Simulation summary

compound & system & theory & remark & quadrupole coupling C_Q of ⁶⁷Zn [MHz] & field-gradient asymmetry η \\
\hline
amorphous InGaZnO$_4$ cooled from the melt at 3 K/ps & Zn atom (bonded to 4 O; 2.17 Å from the defect) at an O vacancy (charge +2; the missing O was bonded to 1 In, 1 Ga and 1 Zn; nearest metals Zn at 2.2 Å, Ga at 2.5 Å, In at 2.7 Å, Ga at 3.2 Å and In at 3.4 Å) & r2SCAN & such values missed their lab check; a learned potential made the glass & 41.5 & 0.83 \\
amorphous gallium zinc oxide with an atomic Ga:Zn ratio of 1:2 & Zn atom (bonded to 4 O at 1.94 to 2.14 Å), non-defective cell, melt-quench realization 2 & r2SCAN & such values missed their lab check; a learned potential made the glass & 25.6 & 0.34 \\